Simulation summary

Vacancy-mediated migration of chromium in Ni₂Al₃ (No. 164) (substitutional on the Al site, paired with V_Al) was studied in DFT-r2SCAN, where its Bader charge on Cr in the most stable configuration equals 0.69 e, its m_Cr, lowest-energy state equals 3.33 μ_B, its defect-induced volume change upon relaxation, lowest-energy state equals -2.1 Å3, its d_min(Cr-Ni) in the lowest-energy configuration equals 2.44 Å and its d_min(Cr-Al) in the lowest-energy configuration equals 2.75 Å.